Simulation summary

| compound | space group | system | method | remark | result | experiment |
|---|---|---|---|---|---|---|
| Sc2AlGaN4 | C2/m | - | vdW-DF3-opt2 | - | formation energy per atom -1.42 eV/atom | - |
| monoclinic Ta₄Al₃GaB₄ | Cm | - | MACE-MPA-0 (machine-learned potential) | - | bulk modulus K 213 GPa | - |
| MoGeSi | Fdd2 | - | vdW-DF-C09 | doubtful: it includes the strain energy of another functional's geometry | formation energy per atom -0.22 eV/atom | - |
| Ba3CaTe4 | Cmmm | -2% biaxial strain in the (001) plane | GGA-PBEsol | doubtful | mean electronic dielectric constant ε∞ 6.616; n_avg (long-wavelength limit, mean over directions) 2.572 | - |
| tetragonal mercury(II) telluride | P4₂/mnm | - | PET-MAD-S 1.6 (machine-learned potential) | - | highest zone-center phonon frequency of the computed cell 139.5 1/cm | - |
| orthorhombic MgCdInBi | Pmmm | uniaxial [001] strain of -2.4% | MACE-MPA-0 (machine-learned potential) | doubtful: it relaxed to a cell whose proportions differ from the given one's by over 8%; without LO-TO splitting | ω_max(Γ) 150 1/cm | - |
| tetragonal Co₄Pt | I4/m | - | HSE | - | computed electronic band gap 0.00 eV | - |
| RaS2 | C2/c | -0.8% biaxial strain in the (001) plane | HSE | - | lowest zone-center optical phonon frequency (negative if imaginary) 50.21 1/cm | - |
| tetragonal Mg₃ZnZr₄Rh₄ | I4mm | - | LDA | doubtful: it includes the strain energy of another functional's geometry | formation energy per atom -0.52 eV/atom | - |
| rhombohedral In₃Ga₃AlAs₇ | R3m | - | LDA | doubtful: it includes the strain energy of another functional's geometry | formation energy per atom -0.27 eV/atom | - |
| cubic TaNi₅ | F-43m | uniaxial [111] strain of +2.4% | HSE | without LO-TO splitting | ω_max(Γ) 453 1/cm | - |
| rhombohedral MgZn₃STe₃ | R3m | - | r2SCAN+D3(BJ)-ATM | - | volume 26.8 A^3/atom | - |
| tetragonal Zr₂Ga | I4/mcm | - | r²SCAN | - | lowest zone-center optical phonon frequency (negative if imaginary) 85.91 1/cm | - |
| cubic LiPtIn₂ | Fm-3m | - | r²SCAN | without LO-TO splitting | ω_max(Γ) 300 1/cm | - |
| rhombohedral Cd₅Se₃Te₂ | R3m | uniaxial [0001] strain of -1.5% | MACE-MPA-0 (machine-learned potential) | - | volume 32.6 A^3/atom | - |
| cubic Mn₃Rh | Pm-3m | - | HSE | doubtful: a missing or small moment may come from starting with too little spin, or none | volume 11.1 A^3/atom | - |
| orthorhombic Ba₂Au₂Sn | Immm | ε_biax = -3% in the (100) plane | HSE | without LO-TO splitting | ω_max(Γ) 116 1/cm | - |
| Ba3GeS5 | P-43m | - | HSE | - | reciprocal of the direction-averaged inverse hole effective mass 0.972 m0 | - |
| tetragonal CaCo₂SiGe | I4mm | - | vdW-DF-cx | - | formation energy per atom -0.59 eV/atom | - |
| trigonal LiRuF₆ | P312 | ε_biax = +2.4% in the (0001) plane | SevenNet-l3i5+D3(BJ) (machine-learned potential) | - | total energy per atom referenced to zero strain 2.358 meV/atom; half-trace of the in-plane stress tensor (compression negative) 1.235 GPa | - |
| cubic zirconium(IV) carbide | - | - | r²SCAN | - | bulk modulus K 231 GPa | bulk modulus = 214.2 GPa (NaCl type (B1), 298 K, porous sample, density 6.118 g/cm3) |
| cubic FeCoAl₂ | Fm-3m | P = 15 GPa | BEEF-vdW | - | lowest zone-center optical phonon frequency (negative if imaginary) 276.1 1/cm | - |
| hexagonal diamond elemental silicon | - | ε_biax = +1.5% in the (10-10) plane | r²SCAN | - | lattice constant c 6.430 Å; theoretical density 2.265 g/cm3; mean NN distance 2.356 Å; minimum distance from Si to its nearest neighbors 2.356 Å; distance from silicon to the furthest atom in its first coordination sphere 2.398 Å; strain along the (10-10) plane normal -0.630 % | unstrained Si (cubic, Fd-3m): density = 2.33 g/cm³ (298 K); unstrained Si (δ-Si, α-La type, P63/mmc): a = 3.8, c = 6.28 Å (decompressed from β-Si) |
| hexagonal Hf₂TiMnAl₃ | P6mm | - | LDA+SOC | - | total magnetic moment per atom 0.19 μB/atom | - |